[HSE06] C7H5N5 in P21/m, No. 11: calculated Eg = 4.33 eV
[r2SCAN] RbKZnPb in Amm2: calculated Eg = 0.43 eV